Calculated properties

Compound  Symmetry  Case  Functional  Remark  Result
cubic TaC (tantalum(IV) carbide)  Fm-3m, cubic  interstitial chlorine (Cl_{i}) diffusion, in its equilibrium configuration Cl kicks out a host C atom and occupies its site  r²SCAN+rVV10 + harmonic transition-state theory on rescaled r²SCAN geometries and vibrations  not checked against measurements; the small cell strains the interstitial, raising its energy; the small cell strains the saddle, raising its energy; a lower path may have been missed; most of the impurity would be trapped at vacancies, so a measured diffusivity would be lower  common logarithm of the diffusion constant in m² s⁻¹ at 100 °C -56.5; common logarithm of the diffusion constant in m² s⁻¹ at 400 °C -34.6; common logarithm of the diffusion constant in m² s⁻¹ at 800 °C -24.5; activation energy for diffusion from the Arrhenius slope at 400 °C 3.63 eV; log10 of the diffusion pre-exponential factor D0 (m²/s) at 400 °C -7.4
OH-containing amorphous SiO2 (OH/Si molar ratio 1/6, cell composition Si36O75H6)  -  one Xe atom, lowest-energy solute site in one amorphous cell, centred 3.49 Å from the nearest atom of the solute-free host, minimum solute–host separation r(Xe–O) = 3.56 Å  r²SCAN+rVV10  not checked against measurements; the glass is a bond-switching model  dissolution energy (referenced to the free gas, negative if favorable) -0.41 eV; change in zero-point energy on dissolution 0.01 eV
monoclinic InGaZnO4 (indium gallium zinc oxide)  P2/m, monoclinic  interstitial gold (Au_{i}) diffusion, with its cations ordered, path: the lowest for long-range travel along one line, charge +1  r²SCAN  depends on the cell's size; a rival form or path lies close; not checked against measurements  lowest principal component of the activation elastic dipole tensor, transition state minus the orientation average of the ground state (positive if the crystal expands) -15.4 eV; ΔP2 (ΔP1 ≤ ΔP2 ≤ ΔP3), principal values of the saddle-point elastic dipole minus the orientation-averaged ground-state dipole, positive = expansive -4.6 eV; largest principal value of the saddle-point elastic dipole tensor relative to the orientationally averaged ground-state dipole tensor (positive for lattice expansion) 4.5 eV
reaction Co(iPr-amd)* → Co* + iPr-amd* on Co/Si-terminated CoSi(100)  -  iPr-amd: N,N'-diisopropylacetamidinate  harmonic transition-state theory on RPBE//rev-vdW-DF2  DFT didn't follow the whole path  log10 of the forward rate constant in s⁻¹ at 200 °C 0.9; log10 of the forward rate constant in s⁻¹ at 300 °C 3.1; log10 of the forward rate constant in s⁻¹ at 400 °C 4.6; log10 kb (s⁻¹ per site, unit coverages) at 300 °C 3.7
amorphous SiO2 with a surface OH density of 4.1 nm⁻²  -  etch step (*O)Si(OH)3 + HCOOH(g) → *OH + Si(OCHO)(OH)3(g) (HCOOH breaking the last Si-O back bond; once the site has reacted with 2 H2O), initial coordination shell of the reacting Si: 4 O at 1.61, 1.61, 1.63 and 1.65 Å, scissile bond 1.63 Å, supercell area 1.45 nm²  HSE06-D3(BJ)//r²SCAN+rVV10 with a CCSD(T) cluster correction  r2SCAN+rVV10 missed its lab check on barriers; a higher saddle may lie on the way; one patch of a glass that a learned potential made; one site of one small amorphous model; the surface is metastable, as it has a lower form  Ea (from the adsorbed state) 1.91 eV; barrier height relative to the separated reactants 0.98 eV; reverse barrier from the adsorbed products 1.40 eV; overall reaction barrier, taken as the greatest climb from any state to a later one on the energy profile including desorption 1.91 eV
an adlayer of atomic Cl on Co/Si-terminated CoSi2(110)  -  1.21 nm² cell  RPBE//rev-vdW-DF2  not checked against measurements  adsorbate formation energy averaged over the layer, 10.7 nm⁻², with the chemical potential set by Cl2(g) -1.17 eV; adsorbate formation energy averaged over the layer, 13.2 nm⁻², with the chemical potential set by Cl2(g) -0.69 eV
polar orthorhombic (Pca21) ZrO2 with Y on 6.25% of the cation sites and Ta on 6.25% of the cation sites  -  (001) film at -2% biaxial strain, one quasi-random Zr28Y2Ta2O64 cell, uniform polarization reversal with oxygen crossing the cation planes, through Pbcm  r²SCAN  the same calculation in r2SCAN+rVV10 missed its lab check; real films switch at far lower fields  intrinsic Ec from the steepest slope of the path (forward) 14.8 MV/cm; intrinsic Ec from the steepest slope of the path (backward) 14.8 MV/cm
H_i in a-In-Ga-Zn-O (In:Ga:Zn = 1:3:2)  -  -  HSE  a learned potential made the glass; probably too shallow; leaves out levels buried in the valence band  std. dev. over sites of the occupied H KS level, charge -1 0.20 eV
monoclinic zirconium(IV) oxide  -  cobalt atom occupying a zirconium lattice site (Co_{Zr}), total magnetization (μB): 4 for q = -1, 3 for q = -2  HISS  such values missed their lab check  Eem for electron capture at q = -1 (vertical, if radiative) 2.68 eV; vertical excitation energy from the defect level to the CBM, initial charge state -2 4.89 eV
amorphous Ga-Zn-O with Ga:Zn = 5:1  -  O atom (neighbours Ga at 1.84 Å (which has 4 O), Ga at 1.86 Å (3 O), Ga at 1.94 Å (5 O); 3.21 Å from the defect) at an O vacancy holding one H (charge 0; as H on metal; the missing O was bonded to 3 Ga; nearest metals Ga at 1.6 Å, Ga at 1.8 Å, Ga at 2.0 Å, Ga at 3.5 Å and Ga at 3.5 Å)  r²SCAN  a learned potential made the glass; the structure isn't a minimum in HSE06; this form is never the stable one in HSE06  s contribution to the local spin moment in the PAW sphere 0.005 electrons; atomic p spin population (PAW sphere) 0.067 electrons
a shorted capacitor of polar (Pca21) Hf0.5Zr0.5O2 (001) between Mo(110) electrodes  -  8 cation planes thick, ordered alloy, bcc Mo strained to fit the film, abrupt single-domain model, polarization counted from cubic fluorite, with 1/2 F added for each outermost cation at its top interface  PBEsol with a finer k-mesh on r²SCAN+rVV10 geometries  not checked against measurements  energy per unit area for upward polarization relative to downward -0.15 J/m²
the gas-phase dissociative ionization e⁻ + Ru(NH2)3 → Ru(NH2)2⁺ + NH2 + 2 e⁻  -  -  CCSD(T)//ωB97X-D3(BJ)  not checked against measurements  reaction threshold energy from thermochemistry at 0 K 10.57 eV